amorphous SiO2 surface with an OH density of 4.1 nm⁻², reaction Ru(acac)2(CO)2 → Ru(acac)2(CO)* + CO (Ru(acac)2(CO)2 = bis(acetylacetonato)dicarbonylruthenium) at a full inhibitor layer of bis(dimethylamino)dimethylsilane (bound by SiMe2(NMe2)2 + H* → SiC4H12N* + C2H7N; 2.1 per nm²), less one molecule per cell,, supercell area of 1.45 nm² by r2SCAN+rVV10 (remark: an unconfirmed saddle; one patch of a glass that a learned potential made; the reference layer relaxed to a lower form; the slab has a lower form) => Bader charge of the reacting O atom at the transition state -1.67 e, Bader charge of the reacting Ru atom at the transition state 1.38 e, Bader charge of the reacting C atom at the transition state 1.21 e
hydroxylated m-ZrO2(-111) slab carrying 4.5 bridging OH per nm², reaction O-H* + MoOF4 → O-MoOF3* + HF, supercell area of 1.33 nm² by r2SCAN+rVV10 => Bader charge of the reacting O atom at the transition state -1.14 e, Bader charge of the reacting H atom at the transition state 0.71 e, Bader charge of the reacting Mo atom at the transition state 2.89 e, Bader charge of the reacting F atom at the transition state -0.72 e